{"compound": "clean (10-10) surface of AlN", "system": "surface Al atom (bonded to 3 N, and to O of the adsorbate; level with the adsorbate-free surface's top heavy atom; Al-N 1.78 to 1.92 Å, Al-adsorbate O 1.82 Å) beside intact adsorbed W(CO)6, coverage 1.08 × 10¹⁴ cm⁻²", "method": "PBEsol ΔSCF on r2SCAN+rVV10 geometries", "remark": "its lab check passed, but had no case like this; at best metastable, as a reacted form is lower; a bond of the surface opens", "XPS chemical shift of Al 2p3/2 from the substrate component [eV]": 0.05}
{"compound": "excess Si atom in non-crystalline Ni₅₀Ta₅₀", "system": "starting positions at the largest voids, after relaxation, mean over sites", "method": "RPBE on r2SCAN geometries", "remark": "not checked against measurements; a learned potential made the glass", "solution energy relative to bulk Si [eV]": -0.64}
{"compound": "cubic N1 Zr1", "space_group": "Fm-3m", "system": "unsupported (111) film with a thickness of 3.04 nm, made, 23 atomic planes, both outermost planes Zr, [1-21] transport at 300 K", "method": "PBEsol + non-self-consistent spin-orbit coupling on rescaled r2SCAN geometries", "remark": "not checked against measurements; functionals differ widely on its moments; run without spin, though it may be magnetic", "conductance per unit width in the ballistic limit [G₀/nm]": 28.0, "area-normalized ballistic conductance [×10¹⁵ S/m²]": 0.718, "(G_bal/A)/(G_bal/A)_bulk": 0.626, "σ/σ_bulk in the constant relaxation time approximation with τ = τ_bulk": 0.358}
{"compound": "BP (F-43m) with O on 1.56% of the P sites (6.7×10²⁰ cm⁻³)", "system": "periodic array of neutral dopants, at the undoped r2SCAN lattice, site symmetry 3m, no spin-orbit coupling", "method": "LAK on r2SCAN geometries", "remark": "not checked against measurements; one dopant per cell can't show mixed charge states", "number of free carriers per dopant atom in the host bands": 0.00}
{"compound": "hydroxylated hexagonal La2O3(0001), with 10.0 OH per nm²", "system": "O atom (in C4H13N2OZr; bonded to H and Zr; accepting an H bond from O) of the adsorbed product of the step O-Zr(NMe2)3* + H2O → O-Zr(NMe2)2(OH)* + HNMe2 (earlier: Zr(NMe2)4 binds at O-H and loses NMe2 as HNMe2), coverage 0.83 per nm²", "method": "r2SCAN on r2SCAN+rVV10 geometries", "remark": "one of several forms of this termination; the surface is metastable, as it has a lower form; the product may have lower forms", "Bader charge on O in the ground state [e]": -1.36}
{"compound": "clean bixbyite In₂O₃(111) surface", "system": "etch step SOCl2(g) → Cl (on 2 In) + SOCl (on 1 In and 1 O), with the surface's In-O parted (SOCl2 breaking its S-Cl bond), in-plane cell area of 1.78 nm²", "method": "transition-state theory on r2SCAN+rVV10", "remark": "not checked against measurements", "decadic logarithm of the barrier-crossing rate constant in s⁻¹ from the adsorbed state at 25 °C": 9.6, "decadic logarithm of the barrier-crossing rate constant in s⁻¹ from the adsorbed state at 250 °C": 11.0, "decadic logarithm of the barrier-crossing rate constant in s⁻¹ from the adsorbed state at 600 °C": 11.7}
{"compound": "parallel bilayer of CdI2-type ZnCl2 on HfS2 sliding from AbC AbC to AbC BcA stacking", "system": "stacking sequence read from the bottom up, capital letters denote anions, lattice-matched by strain", "method": "rev-vdW-DF2", "remark": "not checked against measurements; this method probably binds layers somewhat too strongly", "AbC AbC-stacked interlayer binding energy [meV/Å²]": 15.47, "energy barrier for sliding out of AbC AbC stacking [meV per unit cell]": 16.45, "Eb per area for sliding from AbC AbC stacking order [meV/Å²]": 1.473, "interlayer sliding barrier out of the AbC BcA stacking [meV per unit cell]": 6.45}
{"compound": "non-crystalline In-Ga oxide of metal composition In:Ga = 1:5", "system": "Ga atom (bonded to 4 O at 1.83 to 1.89 Å), pristine, quenched model 7", "method": "HSE06 on r2SCAN geometries", "remark": "such values missed their lab check; a learned potential made the glass", "⁷¹Ga quadrupole coupling constant (C_Q) [MHz]": -15.5}
{"compound": "aqueous reaction C2H8O2Si2 (SMILES C[Si]1(C)O[SiH2]O1) + HF → SiF(CH3)2(OSiH2OH)", "system": "undissociated species, c = 1 mol/L, pure H2O as implicit solvent only", "method": "ωB97M-V/SMD//B3LYP-D4", "remark": "checked against only a few measurements; the continuum hydrates HF too weakly", "Gibbs free energy of reaction at 25 °C [kJ/mol]": -118.5, "electronic energy of reaction [kJ/mol]": -152.6}
{"compound": "TiN(001)/a-SiO₂/TiN(001) stack with 1.7 extra O atoms per nm²", "system": "N atom (bonded to 1 Si at 1.72 Å and 5 Ti at 2.16 to 2.66 Å; 3.0 Å from the defect's centre; 0.5 Å outside the electrode's outer plane) at an N vacancy (in the electrode's outer plane) in a stack", "method": "PBEsol ΔSCF on r2SCAN geometries", "remark": "atoms' shifts narrowly missed their lab check; one small model of the interface", "N 1s core-level shift relative to the same atom in the defect-free structure [eV]": 0.24, "N 1s binding-energy shift excluding final-state screening, vs. the same atom with no defect [eV]": 0.22, "core-hole screening contribution to the N 1s shift with respect to the same atom in the absence of the defect [eV]": 0.02}
{"compound": "tetragonal Al1 Ga1 Sb2", "space_group": "P-4m2", "system": "aluminum-site calcium, ordered compound, μi set to the pure elements", "method": "rev-vdW-DF2 with HSE06 band edges", "remark": "not checked against measurements", "formation energy with the Fermi level at midgap [eV]": 0.21, "energetically most favorable charge state, Fermi level halfway between VBM and CBM [e]": -1}
{"compound": "non-crystalline In-Zn oxide of metal composition In:Zn = 1:2", "system": "Zn atom (bonded to 4 O; 2.79 Å from the defect) at interstitial H (charge +1; as a hydroxyl; nearest metals Zn at 2.4 Å, Zn at 2.5 Å, Zn at 2.6 Å, Zn at 2.7 Å and In at 2.7 Å)", "method": "LAK on r2SCAN geometries", "remark": "such values missed their lab check; a learned potential made the glass", "⁶⁷Zn quadrupolar coupling constant C_Q [MHz]": -12.0}
{"compound": "MoP(PF₃)/β-Mo₂N(001) (mixed Mo/N termination)", "method": "rev-vdW-DF2", "shortest adsorbate-to-substrate Mo–N bond distance [angstrom]": 2.05, "minimum Mo(ads)-Mo(surf) bond distance [angstrom]": 2.33, "shortest adsorbate-to-substrate F–Mo bond distance [angstrom]": 2.31, "shortest adsorbate-to-substrate P–Mo bond distance [angstrom]": 2.55, "d_max(Mo-P) within the adsorbate [angstrom]": 2.45, "d_max(F-P) within the adsorbate [angstrom]": 1.71}
{"compound": "Ti-site Au in amorphous Ti₃₅Al₁₅N₅₀", "system": "sample mean, one value per site", "method": "r²SCAN", "remark": "not checked against measurements; a learned potential made the glass; some hops differ from the host atom's; only 1 site gave a value; sites were chosen for an easy hop of the host's atom", "solute–vacancy binding energy for an adjacent Ti vacancy (positive = attraction) [eV]": -0.23, "relative activation energy for vacancy hopping vs Ti (barrier difference less binding) [eV]": 0.17}
{"compound": "amorphous GeSe2", "system": "reaction Ge-Se + NH3 → Ge-NH2 + H-Se of one molecule with one Ge-Se bond, lowest found in a search over such bonds", "method": "r2SCAN on r2SCAN+rVV10 geometries", "remark": "barely checked against measurements; a learned potential made the glass; probably about 0.2 eV too low, to judge by coupled cluster on molecules; a higher saddle may lie on the way", "transition-state energy relative to the gas-phase molecule and pristine glass [eV]": 0.47}
{"compound": "monoclinic Ga₂O₃", "system": "defect pair of gallium-site magnesium and gallium-site zinc, charge -1, spin 1/2, on the Ga site with 4 O at a mean 1.84 Å and the Ga site with 6 O at a mean 2.00 Å, about C1 symmetry, nucleus: O with 1 Ga at 1.88 Å, 1 Zn at 1.99 Å and 1 Mg at 2.07 Å, with the most spin", "method": "r2SCAN on HSE06 geometries", "¹⁷O quadrupole coupling constant [MHz]": -9.94, "Voronoi spin population of the atom [electrons]": 0.700}